r2SCAN meta-GGA predicts that Mg$_{3}$S$_{2}$Se (#9) has a stiffness matrix element C$_{44}$ of 17.3 GPa, a stiffness matrix element C$_{55}$ of 17.2 GPa, a stiffness matrix element C$_{66}$ of 23.5 GPa, a stiffness matrix element C$_{15}$ of 9.1 GPa, a stiffness matrix element C$_{25}$ of -8.9 GPa and a stiffness matrix element C$_{35}$ of 0.0 GPa.
r2SCAN+rVV10 and r2SCAN predicts that GaLa$_{5}$Se$_{8}$ (#82) has a stiffness matrix element C$_{11}$ of 118 GPa, a stiffness matrix element C$_{12}$ of 31.2 GPa, a stiffness matrix element C$_{13}$ of 36.6 GPa, a stiffness matrix element C$_{33}$ of 124 GPa, a stiffness matrix element C$_{44}$ of 24.8 GPa and a stiffness matrix element C$_{66}$ of 23.0 GPa.
r2SCAN meta-GGA gives N$_{3}$TaZn$_{2}$ (#36) a stiffness matrix element C$_{11}$ of 234 GPa, a stiffness matrix element C$_{12}$ of 109 GPa, a stiffness matrix element C$_{13}$ of 108 GPa, a stiffness matrix element C$_{22}$ of 244 GPa, a stiffness matrix element C$_{23}$ of 126 GPa and a stiffness matrix element C$_{33}$ of 253 GPa.
r2SCAN meta-GGA gives melilite-type Be$_{2}$Ho$_{2}$O$_{7}$Si a stiffness matrix element C$_{11}$ of 330 GPa, a stiffness matrix element C$_{12}$ of 129 GPa, a stiffness matrix element C$_{13}$ of 95.7 GPa, a stiffness matrix element C$_{33}$ of 308 GPa, a stiffness matrix element C$_{44}$ of 85.1 GPa and a stiffness matrix element C$_{66}$ of 116 GPa.
r2SCAN+U and HSE06 predicts that CoCr$_{4}$O$_{8}$Zn (#216) has a stiffness matrix element C$_{11}$ of 276 GPa, a stiffness matrix element C$_{12}$ of 160 GPa and a stiffness matrix element C$_{44}$ of 93.6 GPa.
r2SCAN+U gives Bi3CoO7 (Ama2) a stiffness matrix element C$_{11}$ of 248 GPa, a stiffness matrix element C$_{12}$ of 81.1 GPa, a stiffness matrix element C$_{13}$ of 81.2 GPa, a stiffness matrix element C$_{22}$ of 195 GPa, a stiffness matrix element C$_{23}$ of 70.9 GPa and a stiffness matrix element C$_{33}$ of 217 GPa.
r2SCAN+rVV10 and r2SCAN gives Ag$_{3}$S$_{2}$Se$_{2}$Ta (#35) a stiffness matrix element C$_{11}$ of 36.5 GPa, a stiffness matrix element C$_{12}$ of 25.9 GPa, a stiffness matrix element C$_{13}$ of 10.4 GPa, a stiffness matrix element C$_{22}$ of 41.0 GPa, a stiffness matrix element C$_{23}$ of 11.6 GPa and a stiffness matrix element C$_{33}$ of 52.6 GPa.
r2SCAN+rVV10 and r2SCAN predicts that cadmium selenide (CdSe) (#160) has a stiffness matrix element C$_{11}$ of 74.4 GPa, a stiffness matrix element C$_{12}$ of 47.1 GPa, a stiffness matrix element C$_{13}$ of 40.2 GPa, a stiffness matrix element C$_{33}$ of 83.3 GPa, a stiffness matrix element C$_{44}$ of 12.1 GPa and a stiffness matrix element C$_{14}$ of 2.1 GPa.